Calculated properties

## Cu₂NF in P-4m2
GGA-PBE results
density: 5.485 g/cm³
mean NN distance: 1.964 Å
unit-cell edge length a: 2.938 Å
c-axis lattice parameter: 5.616 Å
mean F-site bond distance (CN = 4): 2.185 Å

## BaAlGeH in P3m1, using the SrAlGeH cell parameters
r²SCAN results
calculated energy gap: 0.93 eV

## Hf8C3N3 in C2/m, -1% biaxial strain in the (001) plane
r²SCAN results
density of electronic states g(E) within roughly 0.4 eV on either side of the Fermi level: 0.421 states/eV per atom
energy relative to the unstrained structure: 3.329 meV atom⁻¹
average in-plane stress (tensile positive): -3.987 GPa

## BeZn₃Te₄ in Cm, Cm ordered phase, 42% dissimilar pairs
HSE06@PBE results
calculated energy gap: 2.42 eV

## A7 Sb
GGA-PBEsol results
remark: doubtful
density of electronic states g(E) within roughly 0.2 eV on either side of the Fermi level: 0.070 states/eV per atom

## wurtzite GeC in P6₃mc
GGA-PBEsol results
remark: doubtful: it includes the strain energy of another functional's geometry
total energy with respect to the Cm structure: -302.0 meV atom⁻¹

## TaMoAs₂I₂ in Cm, ε_[010] = +2%, uniaxial
PBE+D3(BJ) results
remark: doubtful
density of electronic states g(E) within roughly 0.2 eV on either side of the Fermi level: 0.383 states/eV per atom

## CdCr₃O₇ in R-3
r²SCAN results
magnetic moment: 0.55 μ_B/atom

## SnGe₇Se₅Te₃ in Pm, biaxially strained by +4.5% in the (001) plane, cell otherwise fixed
rev-vdW-DF2 results
mean NN distance: 2.655 Å
minimum distance from Se to its nearest neighbors: 2.555 Å
largest Se–ligand distance in the first coordination shell: 2.764 Å

## WZ InAs
LDA (VWN) results
remark: doubtful: it includes the strain energy of another functional's geometry
energy relative to zinc blende: 9.54 meV atom⁻¹

## NiP₂SnSe₆ in C2
r²SCAN+rVV10 results
magnetic moment: 0.20 μ_B/atom

## La₂ScAlO₆ in R-3, +0.8% (0001) biaxial strain
SevenNet-0 (machine-learned potential) results
volume: 12.4 Å³/atom